According to harmonic transition-state theory on RPBE//rev-vdW-DF2, the reaction Rh(EtCp)(chd)* + O* → Rh(cyclo[C(CHCH3)CHCHCHCH])(chd)* + OH* on Rh(100) (chd: 1,3-cyclohexadiene) has a log10 k_fwd (s⁻¹ per site, unit coverages) at 200 °C of 5.4, a log10 k_fwd (s⁻¹ per site, unit coverages) at 300 °C of 6.7 and a log10 k_fwd (s⁻¹ per site, unit coverages) at 400 °C of 7.6.
At the harmonic transition-state theory on r2SCAN+rVV10//rev-vdW-DF2 level, the reaction O2* → 2 O* on Ir(211) precovered with 9.1 O per nm² (1.09 nm² cell) (remark: the same calculation in rev-vdW-DF2 missed its lab check on clean surfaces' barriers; the layer rearranges into a higher form than its reference, and a lower one may exist; the layer has a lower arrangement that the search missed; the search may have missed a lower arrangement of the layer) shows a log10 kf(200 °C) in s⁻¹ of 9.6, a log10 kf(300 °C) in s⁻¹ of 10.2, a log10 kf(400 °C) in s⁻¹ of 10.7 and a log10 of the reverse rate coefficient in s⁻¹ per surface site at 300 °C, for unit coverages of the reacting species of -1.6.
At the harmonic transition-state theory on rev-vdW-DF2 level, RuOF4* → RuOF3* + F* on Ru(0001) already carrying 13.8 × 10¹⁴ Al adatoms/cm² (surface cell area 1.02 nm²) (remark: this method missed its lab check on clean surfaces' barriers; an adsorbed state may be short-lived; it may split as it lands; may be too fast, as any rise to the separated fragments isn't counted; further bonds break past the saddle) shows a log10 kf(200 °C) in s⁻¹ of 10.5, a log10 kf(300 °C) in s⁻¹ of 10.9 and a log10 kf(400 °C) in s⁻¹ of 11.2.
At the harmonic transition-state theory on rev-vdW-DF2 level, the reaction Al(CH3CH(CH2)CH3)(Cp)* → Al(Cp)* + CH3CH(CH2)CH3* on Al-terminated D023-ZrAl3(110) (remark: this method missed its lab check on barriers; no saddle, as the path falls straight to the products) shows a log10 kf(200 °C) in s⁻¹ of 12.2, a log10 kf(300 °C) in s⁻¹ of 12.3, a log10 kf(400 °C) in s⁻¹ of 12.3 and a log10 of the reverse rate coefficient in s⁻¹ per surface site at 300 °C, for unit coverages of the reacting species of 10.7.
At the harmonic transition-state theory on optB88-vdW//rev-vdW-DF2 level, the reaction SiIOCH3* → SiOCH3* + I* on Si-terminated HfSi(210) (axes b < c < a) (remark: the same calculation in rev-vdW-DF2 missed its lab check on barriers) shows a log10 kf(200 °C) in s⁻¹ of 12.1, a log10 kf(300 °C) in s⁻¹ of 12.2, a log10 kf(400 °C) in s⁻¹ of 12.3 and a log10 of the reverse rate coefficient in s⁻¹ per surface site at 300 °C, for unit coverages of the reacting species of 11.6.
According to harmonic transition-state theory on rev-vdW-DF2, the reaction Mo(CH2CHCH2)Cp(CO)2* → Mo(CH2CHCH2)Cp(CO)* + CO* on Mo(321) (remark: this method missed its lab check on barriers; an adsorbate's ring lies on the surface, and has nearly left its metal) has a log10 kf(200 °C) in s⁻¹ of 8.3, a log10 kf(300 °C) in s⁻¹ of 9.2, a log10 kf(400 °C) in s⁻¹ of 9.9 and a log10 of the reverse rate coefficient in s⁻¹ per surface site at 300 °C, for unit coverages of the reacting species of 1.5.
According to harmonic transition-state theory on RPBE//rev-vdW-DF2, the reaction Hf(cyclo[CCHCHCHCH])(NH)* → Hf(NH)* + cyclo[CCHCHCHCH]* on Hf/N-terminated HfN(100) (remark: a much lower path may exist; DFT didn't follow the whole path; the saddle is mainly another motion than the bond's breaking) has a log10 kf(200 °C) in s⁻¹ of -14.7, a log10 kf(300 °C) in s⁻¹ of -9.9, a log10 kf(400 °C) in s⁻¹ of -6.6 and a log10 of the reverse rate coefficient in s⁻¹ per surface site at 300 °C, for unit coverages of the reacting species of 4.0.
According to harmonic transition-state theory on r2SCAN+rVV10//rev-vdW-DF2, the dissociation of adsorbed TiF4 into adsorbed TiF3 and F on Si/Ti-terminated C54 TiSi2(131) (a < b < c setting) (remark: the same calculation in rev-vdW-DF2 missed its lab check on barriers; the barrier may be too low, as DFT didn't follow the whole path) has a log10 kf(200 °C) in s⁻¹ of 9.1, a log10 kf(300 °C) in s⁻¹ of 9.8, a log10 kf(400 °C) in s⁻¹ of 10.2, a log10 of the reverse rate coefficient in s⁻¹ per surface site at 300 °C, for unit coverages of the reacting species of 2.0 and a log10 of the reaction probability per gas-surface collision at 300 °C of 0.0.
At the harmonic transition-state theory on rev-vdW-DF2 level, the reaction SiH2I* → SiH2* + I* on Sc/Si-terminated ScSi(010) (axes c < a < b) (remark: this method missed its lab check on barriers; a bond is so stretched that an adsorbate may be little more than its pieces) shows a log10 kf(200 °C) in s⁻¹ of 11.5, a log10 kf(300 °C) in s⁻¹ of 11.8 and a log10 kf(400 °C) in s⁻¹ of 12.0.
According to harmonic transition-state theory on rev-vdW-DF2, the reaction HiPr-amd* → iPr-amd* + H* on Al/Cu-terminated θ-CuAl2(101) (HiPr-amd: N,N'-diisopropylacetamidine, iPr-amd: N,N'-diisopropylacetamidinate) (remark: this method missed its lab check on barriers) has a log10 kf(200 °C) in s⁻¹ of 6.7, a log10 kf(300 °C) in s⁻¹ of 7.8, a log10 kf(400 °C) in s⁻¹ of 8.5, a log10 of the reverse rate coefficient in s⁻¹ per surface site at 300 °C, for unit coverages of the reacting species of 2.7 and a log10 of the reaction probability per gas-surface collision at 300 °C of -0.1.
According to harmonic transition-state theory on RPBE//rev-vdW-DF2, the reaction Ru(dmbd)(CO)* → Ru(CO)* + dmbd* on Al/Ru-terminated RuAl(110) (dmbd: 2,3-dimethylbutadiene) (remark: close to its periodic image, so may depend on the cell's size) has a log10 kf(200 °C) in s⁻¹ of -0.2, a log10 kf(300 °C) in s⁻¹ of 2.1, a log10 kf(400 °C) in s⁻¹ of 3.7 and a log10 of the reverse rate coefficient in s⁻¹ per surface site at 300 °C, for unit coverages of the reacting species of 9.1.
At the harmonic transition-state theory on r2SCAN+rVV10//rev-vdW-DF2 level, the reaction dmap* + HCOOH* → Hdmap* + HCOO* on Ni(111) (Hdmap: 1-dimethylamino-2-propanol, dmap: 1-dimethylamino-2-propoxide) (remark: the same calculation in rev-vdW-DF2 missed its lab check on barriers; no saddle was found on the path) shows a log10 k_fwd (s⁻¹ per site, unit coverages) at 200 °C of 10.2, a log10 k_fwd (s⁻¹ per site, unit coverages) at 300 °C of 10.7, a log10 k_fwd (s⁻¹ per site, unit coverages) at 400 °C of 11.0 and a log10 of the reverse rate coefficient in s⁻¹ per surface site at 300 °C, for unit coverages of the reacting species of 12.3.
At the harmonic transition-state theory on RPBE//rev-vdW-DF2 level, SiH2I2* dissociation to SiHI2* + H* on the (10-12) face of Si-terminated NbSi2 carrying 7.8 CH3O per nm² (surface cell area 1.53 nm²) (remark: the surface itself rearranges; it may split as it lands; the barrier may be too high, as the path starts above the reactants' lowest state; the layer rearranges into a higher form than its reference, and a lower one may exist; the barrier may be too low, as DFT didn't follow the whole path; the reactant is unbound in this method, so this means little) shows a log10 kf(200 °C) in s⁻¹ of -8.8, a log10 kf(300 °C) in s⁻¹ of -5.0 and a log10 kf(400 °C) in s⁻¹ of -2.3.
At the harmonic transition-state theory on rev-vdW-DF2 level, the reaction Cu(hfac)(vtms)* → Cu(CF3C(O)CC(CF3)O)(vtms)* + H* on Al/Cu-terminated η2-CuAl(001) (axes b < c < a) (hfac: hexafluoroacetylacetonate, vtms: vinyltrimethylsilane, SiC5H12) (remark: this method missed its lab check on barriers; the barrier may be too low, as DFT didn't follow the whole path; a much lower path may exist; it probably has a faster way to split) shows a log10 kf(200 °C) in s⁻¹ of -5.4, a log10 kf(300 °C) in s⁻¹ of -2.1, a log10 kf(400 °C) in s⁻¹ of 0.3, a log10 of the reverse rate coefficient in s⁻¹ per surface site at 300 °C, for unit coverages of the reacting species of 5.7 and a log10 of the reaction probability per gas-surface collision at 300 °C of 0.0.
At the harmonic transition-state theory on r2SCAN+rVV10//rev-vdW-DF2 level, the reaction SiIOH* → OH* + SiI* on Mo/Si-terminated tetragonal MoSi2(110) (remark: the same calculation in rev-vdW-DF2 missed its lab check on barriers) shows a log10 kf(200 °C) in s⁻¹ of 0.4, a log10 kf(300 °C) in s⁻¹ of 2.4, a log10 kf(400 °C) in s⁻¹ of 3.9 and a log10 of the reverse rate coefficient in s⁻¹ per surface site at 300 °C, for unit coverages of the reacting species of 5.0.
At the harmonic transition-state theory on RPBE//rev-vdW-DF2 level, the reaction Al(CH3)2Cl* → Al(CH3)Cl* + CH3* on Al/Ni-terminated NiAl(110) precovered with 7.5 Cl per nm² (surface cell area 0.94 nm²) (remark: the layer rearranges into a higher form than its reference, and a lower one may exist; an adsorbed state may be short-lived; only an estimate, as no saddle converged; may be too fast, as any rise to the separated fragments isn't counted; the reactant is unbound in this method, so this means little) shows a log10 kf(200 °C) in s⁻¹ of 3.3, a log10 kf(300 °C) in s⁻¹ of 4.8 and a log10 kf(400 °C) in s⁻¹ of 5.9.
According to harmonic transition-state theory on rev-vdW-DF2, the reaction SiH2Cl2* → SiH2Cl* + Cl* on Si-terminated PtSi(011) (axes b < a < c) precovered with 3.8 CH3 per nm² (1.58 nm² cell) (remark: this method missed its lab check on clean surfaces' barriers) has a log10 kf(200 °C) in s⁻¹ of 8.0, a log10 kf(300 °C) in s⁻¹ of 8.7, a log10 kf(400 °C) in s⁻¹ of 9.1, a log10 of the reverse rate coefficient in s⁻¹ per surface site at 300 °C, for unit coverages of the reacting species of -3.0 and a base-10 logarithm of the reaction probability per incident gas molecule at 300 °C, if not blocked by the layer of -3.6.
According to harmonic transition-state theory on r2SCAN+rVV10//rev-vdW-DF2, the reaction Ti(C6H6)* → Ti(cyclo[CCHCHCHCHCH])* + H* on Si/Ti-terminated Ti5Si3(0001) (remark: the same calculation in rev-vdW-DF2 missed its lab check on barriers; run without spin, with rev-vdW-DF2's change with spin added; the program warned about an electronic state) has a log10 kf(200 °C) in s⁻¹ of 5.4, a log10 kf(300 °C) in s⁻¹ of 6.8, a log10 kf(400 °C) in s⁻¹ of 7.8 and a log10 of the reverse rate coefficient in s⁻¹ per surface site at 300 °C, for unit coverages of the reacting species of -0.4.
According to harmonic transition-state theory on rev-vdW-DF2, loss of one H atom from adsorbed Ti(CH3)Cl3 to the surface, forming Ti(CH2)Cl3* and H*, on Al-terminated Al3Ti(110) (remark: this method missed its lab check on barriers) has a log10 kf(200 °C) in s⁻¹ of 0.7, a log10 kf(300 °C) in s⁻¹ of 2.8, a log10 kf(400 °C) in s⁻¹ of 4.4, a log10 of the reverse rate coefficient in s⁻¹ per surface site at 300 °C, for unit coverages of the reacting species of 5.8 and a log10 of the reaction probability per gas-surface collision at 300 °C of 0.0.
At the harmonic transition-state theory on RPBE//rev-vdW-DF2 level, the reaction Ta(CH3C(CH2)(CH3)N)(N(CH3)2)3* → Ta(N(CH3)2)3* + CH3C(CH2)(CH3)N* on N-terminated ε-TaN(10-11) shows a log10 kf(200 °C) in s⁻¹ of -6.5, a log10 kf(300 °C) in s⁻¹ of -3.1, a log10 kf(400 °C) in s⁻¹ of -0.7 and a log10 of the reverse rate coefficient in s⁻¹ per surface site at 300 °C, for unit coverages of the reacting species of -13.6.